Relaxed structures from a DFT study of interstitial H in amorphous InGaZnO4 of low density (5.53 g/cm³)

They can include metastable forms and reference structures, such as a clean host or a free molecule. Learned potentials proposed many of the starting structures, and made any amorphous part.

A periodic cell (24 Ga, 1 H, 24 In, 96 O and 24 Zn atoms, charge +1), relaxed in r2SCAN:
169
Lattice="13.0894 0 0 0 13.0894 0 0 0 13.0894" pbc="T T T"
In 1.146 0.23 0.088
O 7.695 2.287 0.132
Ga 9.479 2.493 0.061
Ga 4.07 0.852 0.21
Zn 3.662 4.172 0.162
O 9.801 6.935 0.233
O 8.029 9.546 0.181
O 9.727 4.335 0.267
In 9.75 10.804 0.343
O 11.629 12.004 0.327
In 13.011 10.303 0.535
O 1.835 3.633 0.736
O 4.684 2.505 0.795
Zn 11.517 7.599 0.777
O 4.307 10.488 0.846
O 13.046 6.213 0.923
O 5.387 8.01 1.032
Zn 5.824 11.706 1.086
O 1.505 8.938 1.319
Ga 6.469 2.148 1.385
Zn 2.599 10.973 1.416
O 2.964 0.052 1.464
O 10.432 1.845 1.493
O 11.264 9.459 1.506
O 0.149 1.137 1.633
Zn 7.288 8.615 1.626
O 4.199 5.29 1.891
In 9.311 5.696 1.933
O 9.288 12.05 1.991
O 6.148 0.414 2.089
Ga 1.047 2.653 2.086
Ga 5.602 6.48 2.057
O 7.445 6.647 2.116
O 0.844 11.482 2.062
In 11.228 0.009 2.178
O 6.572 10.465 2.423
Zn 4.741 9.347 2.454
O 12.737 3.691 2.744
Zn 4.166 3.491 2.809
Ga 11.036 2.882 2.889
O 6.158 3.256 2.873
O 11.009 6.836 2.933
In 12.889 5.746 2.961
Ga 8.094 11.284 3.117
Zn 1.649 8.658 3.221
O 2.435 2.376 3.335
O 9.878 4.218 3.348
Zn 2.716 0.38 3.354
O 3.138 9.907 3.381
O 1.495 6.76 3.646
O 4.885 7.394 3.634
In 11.133 9.678 3.56
O 9.01 9.776 3.627
Zn 3.305 6.166 3.732
O 11.665 11.699 3.743
Ga 0.385 11.448 3.803
Ga 5.888 0.184 3.851
O 11.307 1.373 3.934
O 0.322 9.649 4.427
O 4.259 12.736 4.411
O 7.38 12.333 4.516
Ga 6.57 3.22 4.636
O 3.747 4.382 4.616
O 1.642 12.398 4.713
Ga 10.922 6.747 4.838
O 8.233 2.498 4.999
O 7.459 7.712 5.007
Zn 2.273 3.159 5.145
O 12.42 5.714 5.13
O 5.848 1.575 5.181
Ga 5.688 8.126 5.155
Ga 8.799 8.906 5.243
In 3.522 10.862 5.151
O 10.658 8.524 5.281
O 5.394 9.915 5.409
In 9.45 4.033 5.526
O 9.416 6.039 5.516
O 6.291 4.689 5.652
Ga 11.336 1.242 5.756
Zn 1.166 6.334 5.758
In 7.995 0.714 6.001
O 3.054 6.613 5.991
Ga 4.524 5.372 6.061
O 11.048 3.033 6.201
Ga 0.758 9.594 6.303
Zn 6.749 10.95 6.269
O 9.932 0.272 6.468
O 2.701 1.794 6.521
O 1.261 4.228 6.548
In 4.516 0.772 6.599
In 7.524 6.218 6.598
O 5.472 6.979 6.636
O 2.59 9.59 6.603
O 8.331 10.001 6.596
O 12.827 1.126 6.8
O 0.322 7.883 6.754
In 1.358 12.971 6.76
O 13.084 11.129 7.015
O 3.385 12.141 6.963
O 6.45 12.717 7.085
In 12.412 4.108 7.211
Zn 3.702 7.765 7.489
O 8.599 4.501 7.583
Zn 2.394 3.347 7.83
O 4.108 4.603 7.753
O 11.593 5.853 8.043
Ga 12.217 7.583 8.048
O 8.436 7.314 8.089
H 3.682 5.353 8.245
Zn 8.904 9.193 8.268
Zn 9.611 0.238 8.425
O 4.83 9.195 8.416
In 11.525 11.121 8.437
O 8.06 1.434 8.491
O 11.034 8.942 8.504
In 3.435 10.698 8.452
O 5.007 1.403 8.67
O 9.421 11.299 8.723
Ga 6.559 0.394 8.829
O 1.389 0.131 8.919
Zn 12.814 1.229 8.892
In 9.662 5.893 8.889
O 12.293 3.077 9.103
Zn 8.083 3.347 9.085
O 2.927 6.769 9.128
O 11.296 0.09 9.268
Zn 4.829 3.383 9.308
O 1.745 10.072 9.404
O 2.941 3.022 9.591
O 0.027 7.531 9.716
Zn 1.883 8.266 9.833
O 6.471 4.07 9.888
Ga 5.848 8.777 9.887
In 3.02 1.019 9.969
O 7.682 9.151 10.023
O 3.73 12.116 10.049
O 6.673 12.176 10.069
O 9.619 4.249 10.301
O 5.417 7.07 10.428
O 12.203 10.839 10.408
Zn 0.079 5.828 10.525
In 1.037 11.664 10.53
Ga 11.245 3.305 10.612
In 8.457 11.077 10.557
O 10.225 6.921 10.693
In 11.579 8.785 10.683
Ga 3.523 6.427 10.888
Ga 6.231 5.501 11.027
Ga 5.176 11.749 11.129
O 5.319 9.937 11.247
O 0.131 0.404 11.331
O 9.938 9.686 11.535
In 11.204 12.984 11.46
O 12.173 4.601 11.556
O 10.543 1.97 11.669
O 1.701 5.795 11.669
O 7.801 6.107 11.725
O 2.992 8.069 11.715
O 4.509 5.075 11.76
In 8.556 8.106 11.826
Ga 9.643 5.506 11.926
O 9.278 12.325 11.936
O 2.79 1.095 12.022
O 12.696 8.517 12.422
O 1.478 11.301 12.55
O 5.369 12.797 12.613
Zn 4.409 9.004 12.69
Zn 0.486 4.584 12.894
In 1.391 7.474 12.99

A periodic cell (24 Ga, 1 H, 24 In, 96 O and 24 Zn atoms, charge +1), relaxed in HSE06:
169
Lattice="13.0894 0 0 0 13.0894 0 0 0 13.0894" pbc="T T T"
In 1.139 0.227 0.084
Ga 9.471 2.494 0.068
Ga 4.054 0.853 0.198
O 7.695 2.277 0.166
Zn 3.688 4.178 0.17
O 9.706 4.335 0.249
O 9.798 6.922 0.218
O 8.061 9.522 0.181
In 9.745 10.804 0.332
O 11.611 11.999 0.33
In 12.992 10.307 0.551
O 1.85 3.632 0.738
O 4.686 2.495 0.779
Zn 11.503 7.594 0.798
O 13.067 6.226 0.928
O 4.295 10.493 0.854
O 5.386 8.018 1.052
Zn 5.799 11.72 1.091
O 1.487 8.953 1.319
Ga 6.451 2.137 1.395
Zn 2.578 10.969 1.399
O 2.954 0.055 1.456
O 10.446 1.847 1.482
O 11.259 9.463 1.527
O 0.154 1.144 1.613
Zn 7.283 8.611 1.614
O 4.219 5.287 1.899
In 9.301 5.675 1.913
O 9.294 12.041 1.983
O 6.135 0.409 2.102
Ga 1.052 2.654 2.077
Ga 5.606 6.487 2.069
O 7.447 6.628 2.105
O 0.83 11.483 2.068
In 11.221 0.013 2.17
O 6.575 10.469 2.41
Zn 4.736 9.362 2.457
O 12.741 3.699 2.722
Zn 4.157 3.503 2.83
Ga 11.047 2.885 2.877
O 6.135 3.224 2.897
O 10.996 6.779 2.889
In 12.904 5.747 2.953
Ga 8.082 11.3 3.104
Zn 1.634 8.674 3.223
O 2.425 2.378 3.339
O 9.858 4.192 3.33
Zn 2.711 0.378 3.353
O 3.137 9.904 3.398
O 1.502 6.767 3.636
O 4.897 7.386 3.647
In 11.107 9.73 3.563
O 9 9.812 3.646
O 11.668 11.721 3.739
Zn 3.31 6.176 3.751
Ga 0.385 11.456 3.808
Ga 5.875 0.186 3.862
O 11.313 1.377 3.921
O 0.314 9.667 4.437
O 4.252 12.725 4.409
O 7.379 12.349 4.504
O 3.734 4.39 4.635
Ga 6.553 3.213 4.657
O 1.63 12.405 4.724
Ga 10.907 6.735 4.787
O 8.212 2.507 5.035
O 7.463 7.703 5.011
O 12.425 5.747 5.09
O 5.833 1.567 5.192
Zn 2.265 3.154 5.154
Ga 5.694 8.119 5.163
O 10.646 8.511 5.222
Ga 8.795 8.903 5.232
In 3.528 10.858 5.158
O 5.393 9.905 5.417
In 9.462 4.02 5.512
O 9.419 6.018 5.495
Ga 11.346 1.248 5.741
O 6.279 4.682 5.669
Zn 1.161 6.353 5.755
In 7.997 0.707 5.987
O 3.057 6.621 6.004
Ga 4.519 5.375 6.077
O 11.08 3.048 6.165
Ga 0.754 9.604 6.305
Zn 6.752 10.939 6.281
O 9.93 0.3 6.453
O 2.704 1.787 6.526
In 4.517 0.772 6.613
O 1.239 4.218 6.568
In 7.535 6.203 6.585
O 5.482 6.973 6.64
O 2.58 9.62 6.609
O 8.325 9.972 6.597
O 12.822 1.1 6.799
O 0.322 7.896 6.765
In 1.358 12.963 6.768
O 13.076 11.123 7.037
O 3.388 12.149 6.961
O 6.473 12.717 7.079
In 12.407 4.089 7.241
Zn 3.722 7.76 7.513
O 8.623 4.498 7.573
Zn 2.402 3.334 7.829
O 4.092 4.614 7.767
O 11.608 5.844 8.048
O 8.438 7.281 8.081
Ga 12.225 7.576 8.056
H 3.668 5.356 8.262
Zn 8.905 9.159 8.262
Zn 9.625 0.232 8.406
O 4.83 9.216 8.429
In 11.519 11.096 8.445
O 8.077 1.433 8.499
O 11.032 8.92 8.505
In 3.441 10.716 8.453
O 5.039 1.41 8.644
O 9.431 11.29 8.703
Ga 6.58 0.398 8.82
O 1.388 0.115 8.929
Zn 12.795 1.2 8.886
In 9.676 5.885 8.879
O 12.268 3.05 9.101
Zn 8.083 3.352 9.073
O 2.932 6.789 9.151
O 11.289 0.061 9.288
Zn 4.841 3.368 9.293
O 1.792 10.097 9.449
O 2.955 2.987 9.587
O 0.028 7.534 9.725
O 6.472 4.086 9.879
Zn 1.881 8.283 9.856
Ga 5.851 8.794 9.895
In 3.011 1.001 9.971
O 7.686 9.153 10.019
O 3.803 12.149 10.004
O 6.715 12.194 10.07
O 9.63 4.261 10.299
O 5.416 7.093 10.439
O 12.21 10.792 10.385
Zn 0.107 5.826 10.527
In 8.483 11.071 10.53
In 0.999 11.655 10.54
Ga 11.246 3.31 10.623
O 10.221 6.917 10.682
In 11.574 8.767 10.689
Ga 3.527 6.45 10.907
Ga 6.226 5.516 11.011
Ga 5.213 11.769 11.114
O 0.107 0.38 11.341
O 5.337 9.958 11.251
O 12.215 4.577 11.541
O 9.94 9.682 11.523
In 11.184 13.008 11.474
O 10.53 1.977 11.671
O 1.708 5.826 11.684
O 7.792 6.124 11.711
O 2.991 8.079 11.741
O 4.515 5.094 11.757
In 8.569 8.107 11.816
Ga 9.615 5.51 11.913
O 9.284 12.304 11.921
O 2.771 1.069 12.013
O 12.679 8.526 12.435
O 1.445 11.304 12.554
O 5.358 12.805 12.607
Zn 4.423 9.021 12.692
Zn 0.51 4.602 12.901
In 1.376 7.5 12.992

A periodic cell (24 Ga, 1 H, 24 In, 96 O and 24 Zn atoms, charge -1), relaxed in r2SCAN:
169
Lattice="13.0894 0 0 0 13.0894 0 0 0 13.0894" pbc="T T T"
In 1.285 0.234 0.108
Ga 9.484 2.467 0.141
Ga 4.294 0.659 0.237
O 6.405 4.799 0.226
O 9.617 4.336 0.306
O 9.696 6.983 0.311
O 11.661 11.987 0.316
O 7.758 2.04 0.354
O 1.587 3.262 0.39
O 7.802 9.638 0.397
In 9.763 10.847 0.394
O 4.724 2.409 0.511
In 13.069 10.296 0.551
Zn 6.106 10.869 0.64
Ga 6.413 3.059 0.917
Zn 11.448 7.618 0.888
O 12.939 6.139 1.013
O 5.523 7.694 0.953
O 4.34 10.063 0.967
O 1.43 8.829 1.401
O 10.596 1.91 1.497
O 11.23 9.51 1.52
Zn 2.751 10.967 1.53
O 3.116 13.013 1.473
Ga 5.742 5.926 1.566
Zn 7.389 8.191 1.555
O 0.235 1.002 1.719
Ga 1.09 2.595 2.047
In 9.348 5.645 2.003
O 0.909 11.434 2.047
O 9.399 12.14 2.005
O 4.058 5.431 2.09
In 11.352 0.049 2.178
O 7.464 6.459 2.312
H 5.991 0.911 2.413
Zn 4.534 8.911 2.492
O 6.473 11.216 2.514
O 6.02 3.513 2.736
O 12.844 3.685 2.743
Zn 3.995 3.618 2.822
Ga 11.139 2.901 2.948
O 11.053 6.919 2.977
O 2.561 2.363 3.11
In 12.923 5.739 3.081
Ga 8.216 11.421 3.151
Zn 1.627 8.654 3.317
Zn 2.834 0.484 3.412
O 10.092 4.304 3.415
O 3.058 9.983 3.39
Ga 5.9 12.804 3.378
In 11.149 9.707 3.581
O 8.977 9.817 3.582
O 11.716 11.724 3.732
Zn 3.401 6.227 3.773
O 1.513 6.773 3.801
Ga 0.443 11.458 3.783
O 4.738 7.664 3.89
O 11.329 1.394 3.993
O 0.256 9.668 4.446
O 4.385 12.754 4.406
Ga 6.492 3.349 4.495
O 7.427 12.432 4.537
O 8.228 2.669 4.737
O 3.682 4.431 4.729
O 1.687 12.409 4.696
Ga 10.925 6.792 4.879
O 7.391 7.856 5.102
O 12.41 5.749 5.212
Ga 8.772 8.995 5.24
In 3.526 10.923 5.155
O 10.618 8.578 5.295
O 5.892 1.873 5.431
Ga 5.614 8.245 5.372
O 6.35 4.878 5.491
O 9.387 6.087 5.485
In 9.41 4.078 5.565
O 5.37 10.034 5.698
Ga 11.259 1.319 5.816
In 7.815 0.957 5.857
Zn 1.193 6.4 5.885
Zn 2.616 3.449 6.017
O 11.054 3.132 6.246
Ga 4.601 5.358 6.152
O 3.079 6.602 6.221
Zn 6.833 11.138 6.244
Ga 0.683 9.648 6.328
O 2.636 1.626 6.397
O 9.735 0.519 6.502
In 4.526 0.816 6.518
In 7.544 6.287 6.593
O 2.501 9.682 6.556
O 8.406 10.152 6.572
In 1.357 13.039 6.732
O 5.514 6.994 6.814
O 0.241 7.942 6.803
O 12.725 1.079 6.857
O 13.02 11.182 7.046
O 3.41 12.164 6.995
O 1.259 4.548 7.053
O 6.465 12.843 7.111
In 12.375 4.183 7.345
O 4.136 4.211 7.533
O 8.519 4.559 7.64
Zn 3.762 7.525 7.752
O 11.486 5.92 8.132
O 8.477 7.422 8.074
Ga 12.145 7.637 8.108
Zn 8.9 9.294 8.247
Zn 9.519 0.312 8.439
In 3.345 10.63 8.376
In 11.507 11.196 8.497
Zn 2.487 4.648 8.602
O 11.004 9.034 8.577
O 4.903 1.384 8.743
O 4.604 9.013 8.704
O 8.001 1.489 8.763
O 9.381 11.33 8.787
O 1.354 0.16 8.923
Ga 6.496 0.44 8.866
Zn 12.781 1.252 8.889
In 9.542 5.953 8.999
O 12.239 3.085 9.195
Zn 4.851 3.432 9.185
Zn 7.985 3.414 9.214
O 11.231 0.137 9.301
O 2.778 6.538 9.272
O 1.678 10.01 9.41
O 13.052 7.594 9.767
In 3.009 1.104 9.853
O 2.947 3.183 9.874
Zn 1.83 8.222 9.948
O 6.546 12.122 10.035
O 6.396 4.036 10.104
Ga 5.771 8.643 10.08
O 7.591 9.158 10.098
O 3.577 12.056 10.065
O 9.556 4.251 10.326
O 12.185 10.912 10.488
In 1.111 11.672 10.543
Ga 11.141 3.285 10.65
In 8.363 11.127 10.582
Zn 12.811 5.957 10.663
In 11.53 8.871 10.75
O 5.318 7.003 10.829
O 10.333 6.951 10.756
Ga 3.38 6.269 11.039
Ga 5.048 11.659 11.076
O 0.202 0.403 11.39
O 7.891 6.166 11.442
O 5.304 9.874 11.41
Ga 6.148 5.314 11.464
In 11.247 12.973 11.486
O 10.522 1.938 11.726
O 11.883 4.66 11.671
O 4.227 4.844 11.739
O 1.427 5.763 11.7
O 9.824 9.679 11.659
O 2.856 7.962 11.757
In 8.482 8.111 11.834
O 3.001 1.118 12.002
Ga 9.658 5.519 11.961
O 9.276 12.31 11.957
Zn 3.256 3.279 12.366
O 12.632 8.503 12.484
O 1.557 11.285 12.559
Zn 4.404 8.665 12.703
O 5.421 12.439 12.696
Zn 0.303 4.53 12.932
In 1.283 7.376 13.087

A periodic cell (24 Ga, 1 H, 24 In, 96 O and 24 Zn atoms, charge -1), relaxed in HSE06:
169
Lattice="13.0894 0 0 0 13.0894 0 0 0 13.0894" pbc="T T T"
In 1.284 0.233 0.085
Ga 4.284 0.645 0.226
Ga 9.481 2.468 0.152
O 6.38 4.786 0.225
O 9.617 4.338 0.29
O 9.685 6.982 0.301
O 11.648 11.981 0.311
O 7.761 2.05 0.379
O 1.598 3.269 0.387
O 7.811 9.629 0.388
In 9.76 10.843 0.384
O 4.731 2.387 0.482
In 13.057 10.306 0.563
Zn 6.101 10.877 0.64
Ga 6.399 3.051 0.925
Zn 11.431 7.62 0.906
O 12.967 6.156 1.015
O 5.52 7.693 0.967
O 4.34 10.064 0.974
O 1.42 8.849 1.394
O 10.593 1.91 1.505
Zn 7.391 8.17 1.532
O 11.226 9.519 1.541
Zn 2.742 10.966 1.534
O 3.108 13.008 1.462
Ga 5.742 5.923 1.562
O 0.231 1.009 1.676
Ga 1.089 2.593 2.031
In 9.349 5.622 1.987
O 9.417 12.131 1.995
O 4.072 5.425 2.105
O 0.896 11.436 2.055
In 11.359 0.059 2.161
O 7.473 6.435 2.289
H 5.955 0.93 2.428
Zn 4.52 8.914 2.5
O 6.481 11.249 2.501
O 12.845 3.693 2.718
O 6.01 3.479 2.751
Ga 11.148 2.905 2.948
Zn 3.992 3.621 2.856
O 11.032 6.852 2.926
O 2.549 2.359 3.099
In 12.944 5.741 3.067
Ga 8.214 11.449 3.136
Zn 1.601 8.676 3.315
Zn 2.835 0.483 3.409
O 10.063 4.276 3.406
O 3.049 9.992 3.401
Ga 5.892 12.813 3.385
In 11.126 9.776 3.584
O 8.968 9.857 3.594
O 11.723 11.759 3.728
Zn 3.403 6.232 3.776
O 1.521 6.787 3.785
Ga 0.446 11.471 3.79
O 4.735 7.672 3.9
O 11.353 1.405 3.992
O 4.38 12.743 4.408
Ga 6.493 3.342 4.508
O 0.24 9.693 4.455
O 7.43 12.447 4.526
O 3.671 4.436 4.744
O 1.68 12.419 4.71
O 8.223 2.682 4.778
Ga 10.914 6.785 4.824
O 7.399 7.841 5.098
O 12.42 5.79 5.162
O 10.607 8.57 5.226
Ga 8.767 8.992 5.222
In 3.529 10.92 5.162
O 5.896 1.857 5.433
Ga 5.625 8.238 5.372
O 6.343 4.868 5.505
O 9.407 6.075 5.498
In 9.435 4.074 5.565
O 5.374 10.028 5.685
In 7.819 0.952 5.848
Ga 11.279 1.331 5.813
Zn 1.187 6.415 5.879
Zn 2.615 3.452 6.049
O 11.093 3.152 6.231
Ga 4.598 5.36 6.157
O 3.078 6.6 6.237
Zn 6.834 11.132 6.248
Ga 0.672 9.663 6.332
O 2.656 1.621 6.401
O 9.74 0.555 6.494
In 4.535 0.808 6.521
In 7.552 6.272 6.584
O 2.486 9.715 6.559
O 8.395 10.122 6.569
In 1.371 13.052 6.738
O 5.524 6.989 6.808
O 0.239 7.957 6.814
O 12.733 1.073 6.864
O 3.421 12.164 6.996
O 1.242 4.543 7.076
O 13.002 11.179 7.066
O 6.488 12.845 7.111
In 12.381 4.149 7.4
O 4.133 4.22 7.539
O 8.541 4.553 7.637
Zn 3.781 7.509 7.771
O 8.473 7.389 8.074
Ga 12.156 7.632 8.119
O 11.516 5.907 8.154
Zn 8.899 9.263 8.239
Zn 9.528 0.312 8.425
In 3.346 10.637 8.378
In 11.497 11.176 8.505
Zn 2.495 4.654 8.612
O 10.999 9.013 8.58
O 4.915 1.371 8.739
O 4.61 9.027 8.7
O 8.01 1.484 8.786
O 9.385 11.319 8.772
O 1.37 0.152 8.93
Ga 6.51 0.439 8.866
Zn 12.777 1.219 8.906
In 9.565 5.941 8.98
O 12.214 3.052 9.212
Zn 4.852 3.419 9.184
Zn 7.988 3.417 9.217
O 11.224 0.111 9.312
O 2.779 6.547 9.287
O 1.705 10.022 9.433
O 13.047 7.606 9.782
In 3.023 1.088 9.853
O 2.954 3.158 9.864
Zn 1.827 8.231 9.97
O 3.611 12.06 10.048
O 6.57 12.124 10.035
O 6.394 4.046 10.097
Ga 5.769 8.648 10.079
O 7.592 9.158 10.096
O 9.56 4.264 10.332
O 12.186 10.885 10.473
In 1.088 11.664 10.542
In 8.377 11.119 10.559
Ga 11.135 3.288 10.674
Zn 12.814 5.96 10.67
O 10.315 6.944 10.748
O 5.311 7.014 10.831
In 11.523 8.863 10.756
Ga 3.376 6.285 11.051
Ga 5.069 11.659 11.063
O 0.181 0.383 11.381
O 5.311 9.878 11.405
Ga 6.134 5.315 11.46
O 7.866 6.183 11.47
In 11.234 12.977 11.489
O 10.512 1.935 11.736
O 11.913 4.645 11.666
O 4.219 4.851 11.725
O 1.428 5.795 11.705
O 9.825 9.672 11.655
O 2.855 7.968 11.778
In 8.487 8.116 11.82
O 9.282 12.286 11.941
O 2.987 1.094 11.995
Ga 9.619 5.529 11.955
Zn 3.27 3.279 12.377
O 12.613 8.518 12.496
O 1.525 11.292 12.555
Zn 4.416 8.674 12.705
O 5.418 12.438 12.683
Zn 0.326 4.55 12.934
In 1.266 7.406 13.082

A periodic cell (24 Ga, 24 In, 96 O and 24 Zn atoms), relaxed in r2SCAN:
168
Lattice="13.0894 0 0 0 13.0894 0 0 0 13.0894" pbc="T T T"
In 1.291 0.261 0.086
Ga 9.49 2.425 0.15
Ga 4.261 0.705 0.205
O 6.434 4.788 0.2
O 9.718 6.945 0.211
O 7.758 1.997 0.308
O 9.608 4.293 0.304
O 11.695 11.989 0.322
O 1.57 3.317 0.386
In 9.741 10.883 0.439
O 4.71 2.436 0.552
In 13.084 10.31 0.568
O 7.732 10.001 0.719
Zn 6.124 11.19 0.824
Ga 6.437 3.044 0.874
Zn 11.414 7.641 0.895
O 5.484 7.752 0.878
O 12.947 6.186 0.984
O 4.454 10.197 1.055
O 1.512 8.856 1.354
O 3.098 13.053 1.449
O 10.614 1.919 1.508
Ga 5.756 5.995 1.461
Zn 7.355 8.319 1.45
O 11.2 9.535 1.541
Zn 2.766 11.009 1.556
O 0.275 1.032 1.712
In 9.307 5.647 1.944
Ga 1.08 2.649 2.042
O 4.153 5.37 2.059
O 0.905 11.443 2.073
O 9.548 12.213 2.061
In 11.454 0.099 2.191
O 7.46 6.564 2.183
O 6.57 12.294 2.387
Zn 4.481 8.887 2.462
O 6.082 3.262 2.736
O 12.804 3.722 2.713
Zn 4.06 3.555 2.773
O 10.968 6.841 2.877
Ga 11.105 2.936 2.954
In 12.924 5.774 3.037
O 2.546 2.388 3.109
Ga 8.205 11.721 3.133
Zn 1.601 8.65 3.288
Zn 2.753 0.492 3.386
O 9.935 4.251 3.404
O 3.041 9.974 3.384
In 11.002 9.909 3.556
O 8.818 10.042 3.603
Zn 3.409 6.176 3.698
O 1.547 6.762 3.741
O 4.731 7.628 3.83
Ga 0.461 11.418 3.816
O 11.759 11.811 3.803
Ga 5.96 0.065 3.884
O 11.37 1.455 4.019
O 4.285 12.759 4.397
Ga 6.566 3.285 4.485
O 0.265 9.652 4.46
O 3.709 4.41 4.68
O 1.683 12.409 4.71
O 7.526 12.454 4.738
Ga 10.888 6.861 4.78
O 8.235 2.611 4.981
O 7.405 7.83 5.04
O 5.874 1.61 5.063
O 12.393 5.849 5.116
O 10.533 8.646 5.152
Ga 8.691 9.074 5.185
In 3.511 10.899 5.152
Ga 5.625 8.224 5.292
O 6.368 4.796 5.479
In 9.467 4.109 5.57
O 9.446 6.118 5.56
O 5.405 10.035 5.561
Ga 11.338 1.331 5.839
Zn 1.169 6.403 5.837
Zn 2.603 3.448 5.944
In 7.964 0.933 6.129
Ga 4.601 5.346 6.102
O 3.062 6.57 6.197
O 11.058 3.129 6.317
Ga 0.697 9.632 6.329
Zn 6.811 11.114 6.289
O 2.657 1.637 6.39
In 4.511 0.817 6.539
O 9.906 0.411 6.563
In 7.548 6.285 6.569
O 2.522 9.649 6.575
O 8.353 10.1 6.629
O 5.515 6.976 6.729
In 1.371 13.036 6.736
O 0.238 7.932 6.811
O 12.813 1.18 6.894
O 1.269 4.545 6.994
O 3.422 12.143 6.986
O 13.045 11.177 7.053
O 6.404 12.845 7.116
In 12.442 4.073 7.427
O 4.17 4.189 7.482
O 8.513 4.539 7.61
Zn 3.746 7.563 7.671
O 8.46 7.367 8.108
Ga 12.17 7.608 8.132
O 11.591 5.851 8.214
Zn 8.92 9.233 8.25
In 3.36 10.634 8.393
Zn 9.583 0.265 8.501
Zn 2.52 4.68 8.534
In 11.527 11.169 8.493
O 8.005 1.455 8.551
O 4.641 9.014 8.634
O 11.007 9.008 8.573
O 4.918 1.393 8.712
O 9.405 11.312 8.818
O 1.397 0.118 8.922
Ga 6.484 0.424 8.878
In 9.586 5.882 8.937
Zn 12.849 1.213 8.959
Zn 4.843 3.442 9.161
Zn 8.002 3.397 9.168
O 2.809 6.553 9.244
O 11.284 0.116 9.33
O 12.357 3.053 9.29
O 1.709 10.002 9.433
In 3.012 1.125 9.845
O 2.942 3.198 9.806
O 13.061 7.618 9.794
Zn 1.848 8.203 9.936
Ga 5.76 8.621 10.045
O 6.591 12.131 10.049
O 6.412 3.927 10.096
O 7.588 9.134 10.084
O 3.611 12.086 10.053
O 9.602 4.17 10.256
O 12.192 10.896 10.497
Zn 12.825 5.922 10.605
In 8.378 11.084 10.611
In 1.133 11.655 10.555
Ga 11.174 3.235 10.667
O 5.375 6.946 10.741
O 10.343 6.944 10.68
In 11.535 8.881 10.768
Ga 3.467 6.301 10.998
Ga 5.07 11.666 11.069
O 5.267 9.873 11.339
O 0.223 0.401 11.362
Ga 6.185 5.249 11.416
O 7.951 6.02 11.356
In 11.273 12.941 11.502
In 8.581 7.944 11.609
O 10.548 1.902 11.744
O 11.81 4.698 11.674
O 4.249 4.835 11.702
O 1.412 5.774 11.664
O 9.767 9.628 11.722
O 2.909 7.964 11.752
Ga 9.766 5.433 11.933
O 2.98 1.192 11.985
O 9.298 12.295 11.958
Zn 3.237 3.328 12.377
O 12.618 8.538 12.512
O 1.585 11.303 12.575
O 5.399 12.523 12.645
Zn 4.374 8.833 12.724
Zn 0.284 4.583 12.922
In 1.288 7.401 13.038
